DFT results

4H-SiC (P63mc), Pd on Si's site, on the 2b site with 4 C neighbours at a mean 1.89 Å / r²SCAN / shortest Pd–C bond length, q = -1: 2.09 Å / Δr(Pd) from the lattice site, q = -1: 0.01 Å / shortest Pd–C bond length, q = -2: 2.10 Å / Δr(Pd) from the lattice site, q = -2: 0.03 Å